First-principles data

Formula  System  Method  Result
[WOF(OH)₄]²⁻ in aqueous solution  octahedral, one unpaired electron  ωB97M-V/SMD//B3LYP-D4 with no outer waters  W IAO atomic charge 1.91 e; Knizia IAO charge on the ligated F atom -0.73 e; IAO group charge averaged over the hydroxide ligands -0.59 e; q_IAO(O_oxo) -0.82 e; maximum hydrogen IAO charge 0.377 e; integrated spin density on W 0.94
[WO₃(C₂H₄O₂)(H₂O)]²⁻ in aqueous solution  distorted octahedral, singlet, ligand bound by 2 alcohol O; ligand, in any protonation state: ethylene glycol  ωB97M-V/SMD//B3LYP-D4 with no outer waters  W IAO atomic charge 1.97 e; intrinsic atomic orbital charge on the ethylene glycol ligand -1.20 e; average partial charge on an oxo oxygen atom from intrinsic atomic orbital analysis -0.94 e; IAO charge on the water ligand 0.05 e; maximum hydrogen IAO charge 0.413 e